Simulation summary

formula; space group; theory; result
HfCoRu2C; P4/mmm; r2SCAN; states at the Fermi level 0.26 per eV per atom
Sr2AlGe; Amm2; r2SCAN; "width of hyperbolic range 0.34 eV; mean interband ε2 from 800 to 2500 nm 8.7"
BaMg3Ga2; C2/m; r2SCAN; "electrons per atom (filled shells, Ba 5p) 6.0; band centre from the Fermi level (filled shells, Ba 5p) -13.64 eV; electrons per atom (filled shells, Ga 4s) 1.6; band centre from the Fermi level (filled shells, Ga 4s) -5.98 eV; electrons per atom (filled shells, Ga 4p) 3.5; band centre from the Fermi level (filled shells, Ga 4p) -1.63 eV"
Zr3RuIr2Ga3; P-62m; r2SCAN; "plasma frequency 2.57 eV; rms Fermi velocity 2.71 ×10⁵ m/s; resistivity times mean free path 24.4 ×10⁻¹⁶ Ω m²; lowest plasma frequency 2.14 eV; highest plasma frequency 2.77 eV; resistivity times mean free path along best axis 21.2 ×10⁻¹⁶ Ω m²"